Calculated properties

r²SCAN gives a (001)-oriented ZnSiAs2 surface [No. 115] (remark: may be polar) an E_surf of 1.6 J/m2. r2SCAN+rVV10 predicts that a (210)-oriented NF3 surface [No. 203] (remark: perhaps lowered by a distortion) has an E_surf of 0.0 J/m2. r2SCAN+rVV10 gives the (001) surface of BiAl2SbP2TeS8 [P1] an E_surf of 0.1 J/m2. r²SCAN gives a (11-20)-oriented Mn4GeSi3 surface [No. 146] an E_surf of 1.6 J/m2. r²SCAN gives a (10-14)-oriented RbPbF3 surface [No. 161] an E_surf of 0.2 J/m2. r²SCAN gives a (10-11)-oriented Mg2HfZr3N6 surface [No. 156] an E_surf of 1.8 J/m2. r2SCAN+rVV10 predicts that a (110)-oriented KYTe4 surface [No. 125] has an E_surf of 0.5 J/m2. r²SCAN predicts that a (101)-oriented Ge2SiAs2 surface [No. 12] has an E_surf of 0.4 J/m2.